Simulation summary

HSE06-D3(BJ) predicts that the band of the Se-H stretch of SeH bonded to Hf (one mode per cell) at the reacting site after the step O-HfCl3* + H2Se → O-HfCl2(SeH)* + HCl (earlier: HfCl4 binds at O-H and loses Cl as HCl) on (101)-oriented alpha-cristobalite SiO₂ with 4.9 Q3 Si-OH surface sites per nm² (cell area 1.6 nm²) (remark: the product may have lower forms) has a mean length of the stretching bonds of 1.466 Å.